Calculated properties

Task: estimate the PBEsol result for aluminum on Mo sites in the tetragonal MoSi2(110) / Ti-terminated TiN(111) coincidence interface (one solute atom per 0.71 nm², with TiN strained 0.9% and 0.6% to fit a 4:9 surface-cell match at 0.1° rotation) (remark: the same calculation in r2SCAN missed its lab check; an idealized interface, with no sites tried inside the TiN; the conductor would break within itself first).
Answer: change in ideal work of separation per segregant atom, Rice-Wang thermodynamic model, segregant on the TiN fracture surface (negative if embrittling) 0.07 eV

Q: What does r2SCAN+rVV10 give for acetone adsorbed on Ru(0001), with a quarter layer of O in hcp hollows (2×2) (not dissociated, surface concentration 0.99E14 cm-2)?
A: The net charge of the adsorbed species by Bader partitioning is 0.03 e and the ΔWF on adsorption is -1.44 eV.

Q: What does optB86b-vdW give for 5L WS2 (AbA BaB AcA BaB AbA) (atomic planes listed from the bottom, A/B/C for anions and a/b/c for cations) (remark: not checked against measurements)?
A: The vacuum-aligned VBM (upper-side vacuum) is -5.306 eV and the E_CBM − E_vac (top side) is -4.209 eV.

Q: What does harmonic transition-state theory on RPBE//rev-vdW-DF2 give for CH3C(CH2)NH2* → CH2C(CH2)NH2* + H* on the Si-terminated CoSi2(111) surface?
A: The base-10 logarithm of the forward reaction rate constant in s⁻¹ at 200 °C is 4.4, the base-10 logarithm of the forward reaction rate constant in s⁻¹ at 300 °C is 5.9, the base-10 logarithm of the forward reaction rate constant in s⁻¹ at 400 °C is 6.9, the base-10 logarithm of the per-site reverse rate constant in s⁻¹ at 300 °C and unit coverages is 7.3 and the log10 of the probability of reaction per surface impingement from the gas at 300 °C is -8.7.